Computed values

| compound | symmetry | system | theory | remark | highest phonon wavenumber at q = 0 (without LO–TO splitting) [1/cm] |
|---|---|---|---|---|---|
| Sn8S3Se4Te | R3m, No. 160 | - | r²SCAN | without LO-TO splitting | 219 |
| Ga3AsN2 | Cmc2_1, No. 36 | - | HSE | without LO-TO splitting | 618 |
| AlCaBa2 | P4/mmm, No. 123 | - | MACE-MPA-0 (machine-learned potential) | without LO-TO splitting | 159 |
| ordered CaSe0.5Te0.5 | P-6m2, No. 187 | - | GGA-PBEsol | without LO-TO splitting | 223 |
| Bi4CdZnSr4 | Cm, No. 8 | (001) biaxial strain, ε = +2.4% | r²SCAN | without LO-TO splitting | 151 |
| AgLuBa2O4 | P4/mmm, No. 123 | fixed Ba2ScAgO4 cell | HSE | without LO-TO splitting | 703 |
| CdZn3Mg2S2Se4 | P1, No. 1 | -4.5% equibiaxial strain in (100), other strain components zero | PET-OMat-S (machine-learned potential) | without LO-TO splitting | 395 |
| B4N2AsP | Pm | at 3 GPa | SevenNet-0 (machine-learned potential) | doubtful: it relaxed to a cell whose proportions differ from the given one's by over 8%; without LO-TO splitting | 1090 |